Calculated properties

We ran CCSD(T)//PBE0-D3(BJ) on the gas-phase reaction CH2CCHC(CH2)OH → CH2CCCCH2 + H2O (remark: not checked against measurements) and found that its molar enthalpy of reaction at 298 K is 135.5 kJ/mol.
We ran CCSD(T) with measured sublimation enthalpies on the reaction RuCl4(g) + 4 SiH(CH3)3(g) → Ru(s) + 4 SiCl(CH3)3(g) + 2 H2(g) and found that its enthalpy of reaction at 298 K is -7.08 eV.
When Hg on Si's site in 4H-SiC in P63mc (on the hexagonal site of Si, net spin 2 μB at charge 0 and 1 μB at charge -1) is calculated with DD-r²SCAN (remark: from an extrapolated curve; such barriers missed their lab check, and real ones can be far lower), the classical h⁺ capture barrier (CCD curve crossing, q_initial = -1) is 0.88 eV.
When BAs in F-43m, No. 216 (under uniaxial tension along [111], all other stress components relaxed) is calculated with r2SCAN, the relative change in volume ΔV/V0 under 1% tensile strain is 0.8 %, the relative change in volume ΔV/V0 under 2.5% tensile strain is 2.1 %, the relative change in volume ΔV/V0 under 5% tensile strain is 4.3 %, the relative change in volume ΔV/V0 under 7.5% tensile strain is 6.5 %, the relative change in volume ΔV/V0 under 10% tensile strain is 8.8 % and the relative change in volume ΔV/V0 under 12.5% tensile strain is 11.1 %.
When the reaction O-H* + SiH3(nBu) → O-SiH2(nBu)* + H2 (SiH3(nBu) = butylsilane) on amorphous SiO2 with 4.1 OH/nm² (1.45 nm² supercell) is calculated with r²SCAN+rVV10 (remark: one patch of a glass that a learned potential made; the slab has a lower form), the product-state length of the newly formed Si–O bond is 1.67 angstrom.
We ran rev-vdW-DF2 on the reaction Rh(CH3NC(CH2)NCH3)* → Rh* + CH3NC(CH2)NCH3* on Si-terminated MnP-type RhSi(011) (axes b < a < c) (remark: this method missed its lab check; no saddle was found on the path) and found that its top of the proposed energy profile, referenced to the adsorbed reactant is 1.13 eV.
We ran LAK ΔSCF on r²SCAN geometries on an In atom (with a share of the trapped electrons; neighbours O at 2.22, 2.25, 2.25, 2.28 and 2.30 Å; nearest metal Ga at 2.92 Å; 1.92 Å from the defect) at an O vacancy (charge 0; the missing O was bonded to 1 In, 1 Ga and 2 Zn; nearest metals Ga at 1.5 Å, In at 1.9 Å, Zn at 2.2 Å, Zn at 2.5 Å and In at 3.5 Å) in amorphous InGaZnO4 cooled from the melt at 270 K/ps (remark: not checked against measurements; a learned potential made the glass) and found that its ΔEB(In 3d) with respect to the pristine-film In average is -0.14 eV.
We ran PBEsol on bcc Mg (remark: the lattice has imaginary phonons at 295 K in one or more functionals) and found that its a-axis length is 3.5559 angstrom.
When the Cl_P defect in cubic BP (charge state +2, free-carrier scattering neglected, defect concentration 1 × 10²⁰ cm⁻³) is calculated with PBEsol (partly with r²SCAN force constants) + T-matrix and Boltzmann transport (remark: the same calculation in r2SCAN missed its lab check on dopants that give free carriers; from a small supercell, whose images affect the defect strongly), the κL (300 K, boundary MFP 20 nm) is 26.7 W/(m·K), the κL (300 K, boundary MFP 100 nm) is 58.7 W/(m·K) and the κL (300 K, boundary MFP 1000 nm) is 97.0 W/(m·K).
When bis(ethylcyclopentadienyl)ruthenium adsorbed on a full inhibitor layer of hexamethyldisilazane (bound by SiMe3(NHSiMe3) → Si2C6H18N* + ½ H2; 1.7 per nm²), less one molecule per cell, on bare (100) face of TiN (1.78 nm² supercell) is calculated with r²SCAN+rVV10, the d(C_ads–Ti_surf), shortest is 2.87 angstrom, the precursor Ru height above the top non-hydrogen atom of the undisturbed layer is -0.3 angstrom and the q_Bader of the adsorbed molecule is -0.04 e.
When Sr-site co-substituted SrTiO3 perovskite (1 La + 1 Li, 4-f.u. cell) (most stable configuration found, cell and ions fully relaxed, Cm symmetry) is calculated with r²SCAN+rVV10 (remark: not checked against measurements), the Li-site ECoN is 4.9, the maximum Li displacement from the ideal position is 1.00 angstrom, the average bond length at the La sites is 2.613 angstrom, the shortest nearest-neighbour bond length at La sites is 2.537 angstrom, the La-site ECoN is 9.9 and the maximum La displacement from the ideal position is 0.17 angstrom.
We ran rev-vdW-DF2 on a single tungsten adatom on the clean (100) surface of silicon with a p(2×2) buckled-dimer reconstruction (non-reacted adsorption configuration) (remark: the same calculation in r2SCAN+rVV10 missed its lab check; may include a change of the surface itself) and found that its adsorption energy relative to the isolated gas-phase atom (positive = exothermic) is 5.91 eV.
When thermal ALD of Al3Ta on Al-terminated Al3Ta(110) from Ta((CH3)3CN)(N(CH3)2)3, then Al(CH3)2Cl, then H2 (doses: 10 Pa for 2 s then 100 Pa for 10 s then 100 Pa for 10 s, with 5 s purges) is calculated with a mean-field microkinetic model on RPBE//rev-vdW-DF2 (worse than guessing on published processes) (remark: this model missed its lab check; growth from the precursor alone may be false; the model has no sink for the precursor's carbon, so any that stays limits growth; the cycles deposit an excess of the co-reactant's metal; the co-reactant alone keeps depositing its own metal), the net growth per cycle (GPC) of Al at 400 °C is 85 atoms/nm² and the net growth per cycle (GPC) of Ta at 400 °C is 0.00 atoms/nm².
We ran HSE06 on r²SCAN+rVV10 geometries on the 180° domain wall on (010) in polar orthorhombic (Pca21) HfO2 (with the tetragonal pattern reversed and the polar layers in register, which is locally Pbca, strained across the polar axis by 0% along a and +1.5% along b) (remark: not checked against measurements) and found that its computed bandgap energy (of a single domain, on the supercell's k-mesh) is 6.09 eV, its computed bandgap energy (with the walls, on the supercell's k-mesh) is 5.99 eV, its valence band maximum referenced to the monodomain VBM is 0.00 eV and its CBM shift with respect to the single domain is -0.11 eV.
We ran ωB97M-V//ωB97X-D3(BJ) on gaseous Se(OH)2 (name: dihydroxoselenium) (remark: not checked against measurements) and found that its ionization energy without geometry relaxation is 9.18 eV, its adiabatic ionization energy (AIE) is 8.75 eV and its EA_ad is 0.64 eV.
When w-GaN:Sc with Sc at 25% of cation sites, located in every other (0001) cation plane (no external stress, supercell composition Ga36Sc12N48, one polar domain) is calculated with r²SCAN+rVV10 (remark: not checked against measurements), the C11 is 305 GPa, the C12 is 133 GPa, the C13 is 117 GPa, the C33 is 292 GPa and the C44 is 73 GPa.
When Mo(N(CH3)2)4 adsorbed on Mo(110) precovered with 9.1 O per nm² (surface cell area 1.75 nm²) is calculated with rev-vdW-DF2 (remark: this method missed its lab check on clean surfaces), the energy of adsorption (negative = exothermic) is -3.40 eV.
We ran scalar-relativistic Hartree-Fock on a single gas-phase pair of neutral Li and Br atoms (head-on impact, CM-frame energies, lowest electronic state obtained) (remark: not checked against measurements) and found that its r_min(E = 1 eV) is 1.522 angstrom, its r_min(E = 3 eV) is 1.436 angstrom, its r_min(E = 10 eV) is 1.249 angstrom, its r_min(E = 30 eV) is 0.987 angstrom, its r_min(E = 100 eV) is 0.685 angstrom and its r_min(E = 300 eV) is 0.4788 angstrom.
We ran r²SCAN with semicore states on an O atom (bonded to 2 In and 1 Zn at 1.98 to 2.20 Å) in a-In–Ga–Zn–O with cation ratio In:Ga:Zn = 2:1:1 (melt-quench model no. 1, without defects) (remark: such values missed their lab check; a learned potential made the glass) and found that its ¹⁷O quadrupole coupling C_Q (eQV_zz/h) is 1.86 MHz.
When surface-bound C2H2 on (210)-oriented HfSi (silicon termination, axial lengths b < c < a) is calculated with rev-vdW-DF2 (remark: this method missed its lab check), the energy of adsorption (negative = exothermic) is -2.41 eV and the E_f (vs. CH4(g), H2(g)) is 2.09 eV.
We ran a collision-limit estimate on ωB97M-V//PBE0-D3(BJ) on the gas-phase reaction GeH2 → GeH + H (remark: not checked against measurements) and found that its log10 of an upper bound on the high-pressure rate constant in s⁻¹ at 200 °C is -15.7, its log10 of an upper bound on the high-pressure rate constant in s⁻¹ at 300 °C is -10.2 and its log10 of an upper bound on the high-pressure rate constant in s⁻¹ at 400 °C is -6.3.
When an O atom (bonded to 1 In, 1 Ga and 2 Zn at 1.87 to 2.41 Å) in amorphous In-Ga-Zn oxide (In:Ga:Zn = 1:1:4) (defect-free, quenched sample 2) is calculated with LAK on r²SCAN geometries (remark: such values missed their lab check; a learned potential made the glass), the ¹⁷O quadrupole coupling C_Q (eQV_zz/h) is 3.63 MHz.
When the reaction C2H5O* → C2H4O + H* at a full inhibitor layer of ethanol (bound by EtOH → C2H5O* + ½ H2; 6.7 per nm²) on clean W(110) surface (1.48 nm² supercell) is calculated with RPBE//r²SCAN+rVV10 (remark: r2SCAN+rVV10 missed its lab check on layers' densities and losses), the Ea is 0.91 eV, the E_rxn, adsorbed final state is 0.41 eV, the reaction energy with products at infinite separation is 0.09 eV and the reaction energy for desorption of the gaseous product is -0.33 eV.
We ran RPBE on rescaled r²SCAN geometries on O_i diffusion in TiB2 in P6/mmm, No. 191 (remark: not checked against measurements) and found that its activation energy for migration in the (001) plane neglecting zero-point energy is 0.74 eV and its energy barrier to diffusion parallel to the (001) plane with zero-point vibrational energy from r2SCAN is 0.70 eV.